Simulation summary

formula; symmetry; system; functional; remark; result
the aqueous cleavage of the Si-O bond of SiF3-OSiH3 (a cluster model of SiO2) by water (helped by HF); -; 3 further explicit waters, etchant at 1 mol/L, an alternative to the lowest path found, associative path; r2SCAN-D4/SMD//B3LYP-D4; this method missed its lab check; Gibbs energy barrier at 25 °C (largest rise from the reactants or any minimum reached first) 55.5 kJ/mol
interstitial H at the Σ5(210)[001] STGB in CsCl-type NiAl; -; areal solute density 5.45 atoms/nm²; LAK + Landauer transport; "the same calculation in r2SCAN missed its lab check on pure metals' clean boundaries; may not be converged"; "specific resistance added to the clean boundary's 0.132 fΩ m²; specific resistance 0.983 fΩ m²; mean electron reflection probability 49.9 %; Landauer conductance per area 0.5078 ×10¹⁵ S/m²"
the gas-phase reaction GeH3Br → GeH2 + HBr; -; -; PBE0-D3(BJ); not checked against measurements; "reaction enthalpy at 298 K 230.7 kJ/mol; reaction entropy at 298 K and 1 bar 143 J/(mol K)"
CaRu2Ge2; I4/mmm; after r2SCAN structural relaxation; PBEsol + Boltzmann transport with a constant mean free path; not checked against measurements; "transverse orbital magnetoresistance Δρ/ρ (averaged over three axes, with field times mean free path at 100 T nm) 1.4 %; transverse orbital magnetoresistance Δρ/ρ (averaged over three axes, with field times mean free path at 1000 T nm) 51 %; longitudinal orbital magnetoresistance Δρ/ρ (averaged over three axes, with field times mean free path at 100 T nm) 0.59 %; longitudinal orbital magnetoresistance Δρ/ρ (averaged over three axes, with field times mean free path at 1000 T nm) 9.5 %"
the gas-phase dissociation InHFCl → InHCl + F; -; -; CCSD(T)//ωB97X-D3(BJ); not checked against measurements; bond dissociation energy at 0 K 4.84 eV
a-In2O3; -; "O atom (of a hydroxyl; neighbours In at 2.23 Å (which has 6 O), In at 2.32 Å (6 O), In at 2.33 Å (6 O); H at 0.970 Å; 0.97 Å from the defect) at interstitial H (charge +1; as a hydroxyl; nearest metals In at 2.5 Å, In at 2.6 Å, In at 2.7 Å, In at 2.8 Å and In at 3.0 Å), spectrum broadened by 1 eV, photon energies calibrated using the experimental ZnO peak"; r2SCAN with half a core hole; "not checked against measurements; a learned potential made the glass"; "peak cross-section of the O K-edge absorption (1st of 3 peaks) 1.15 Mb; peak cross-section of the O K-edge absorption (2nd of 3 peaks) 1.28 Mb; peak cross-section of the O K-edge absorption (3rd of 3 peaks) 0.48 Mb"
the Si adatom on Si-terminated MnP-type NiSi(011); -; ideal cut, lowest-energy termination; r2SCAN + transition-state theory with r2SCAN vibrations; this method missed its lab check on pure metals' adatoms; "log10 of the defect's own diffusion coefficient in cm²/s at 300 °C (along [100]) -8.2; log10 of the surface mass-transport diffusivity δD in cm³/s at 100 °C (along [100], stoichiometric crystal) -20.6; log10 of the surface mass-transport diffusivity δD in cm³/s at 300 °C (along [100], stoichiometric crystal) -16.5; log10 of the surface mass-transport diffusivity δD in cm³/s at 400 °C (along [100], stoichiometric crystal) -15.3"
reaction MoCl3Br(g) + e⁻ → MoCl3⁺(g) + Br⁻(g) + e⁻; -; -; PBE0-D3(BJ)//ωB97X-D3(BJ); not checked against measurements; thermochemical threshold energy at 0 K 8.56 eV
Rh4Pb5; Fmmm; structure optimized with r2SCAN, axes chosen so that c > b > a; LAK + Boltzmann transport with a constant mean free path; "the same calculation in r2SCAN missed its lab check; a component's sign depends on the scattering that is assumed"; "ordinary weak-field Hall coefficient at 295 K (negative if electron-like) (field along a) 5.57 ×10⁻¹⁰ m³/C; ordinary weak-field Hall coefficient at 295 K (negative if electron-like) (field along b) -0.939 ×10⁻¹⁰ m³/C; ordinary weak-field Hall coefficient at 295 K (negative if electron-like) (field along c) 4.36 ×10⁻¹⁰ m³/C; ordinary weak-field Hall coefficient at 295 K (negative if electron-like) (averaged over directions) 3.00 ×10⁻¹⁰ m³/C"
the gas-phase dissociative electron attachment e⁻ + Fe(CO)3(PH3) → Fe(CO)3⁻ + PH3; -; -; B2GP-PLYP-D3(BJ)//ωB97X-D3(BJ); "not checked against measurements; a ground state's spin is unsure; spin-contaminated"; thermochemical threshold energy at 0 K -0.39 eV
bare W(110); -; "reaction EtOH → C2H5O* + H* (by C-H scission; EtOH = ethanol), 1.13 nm² cell"; optB88-vdW//r2SCAN+rVV10; r2SCAN+rVV10 missed its lab check on barriers; "activation barrier (from the adsorbed state) 0.78 eV; transition-state energy (relative to the separated reactants) -0.22 eV"
low-density amorphous structure of InGaZnO4 at 4.75 grams per cubic centimetre; -; "hydroxyl's H at interstitial H (charge -1; with two electrons trapped on metals)"; HSE06 on r2SCAN geometries; "such values missed their lab check, which had only other elements; a learned potential made the glass; some sites may ionize in a larger cell; some sites include a lasting rearrangement of the glass; most sites are probably less stable than at charge +1"; "size of the quadrupole coupling C_Q of ²H (mean over the 5 sites where its O is bonded to 1 In, 1 Ga and 1 Zn) 0.285 MHz; size of the quadrupole coupling C_Q of ²H (mean over the 6 sites where its O is bonded to 1 In and 1 Zn) 0.258 MHz; size of the quadrupole coupling C_Q of ²H (mean over the 3 sites where its O is bonded to 1 In and 2 Zn) 0.290 MHz"
Mn at the (11-21)[1-100] symmetric tilt grain boundary in hcp Ru; -; substituting for Ru, 1.19 solute atoms per nm²; DFT (PBEsol); -; magnetic moment of the Mn solute 2.25 μB
interstitial N atom beneath the C54-TiSi2(111) surface with Si termination; -; axes a < b < c, the most weakly bound atom of an adsorbed layer of 4.4 N atoms/nm² (3 per cell), with the others left on the surface, most stable site up to 2.15 Å deep; rev-vdW-DF2; the clean surface is partly reconstructed; "largest displacement of a host atom (in the cell, from all its N atoms together) 0.89 Å; strain energy of the host lattice (in the cell, from all its N atoms together) 2.40 eV"
GaSb; F-43m; In_Ga at the (110) APB, charge state 0, relative to its bulk site; PBEsol on rescaled r2SCAN geometries (VASP); not checked against measurements; "site energy (1.0 Å from the fault's middle, beside 1 Ga and 3 Sb) 0.052 eV; site energy (3.3 Å from the fault's middle, beside 4 Sb) -0.004 eV"
CuAl2; I4/mcm; Cl trapped at a vacancy of Al, Cl next to 4 Al and 2 Cu, including the vacancy's formation, Cl taken from Cl2 gas, removed Al referred to the pure element; PBEsol on rescaled r2SCAN geometries; not checked against measurements; "solution energy (without zero-point energy) 1.08 eV; solution energy (with zero-point energy from r2SCAN) 1.10 eV"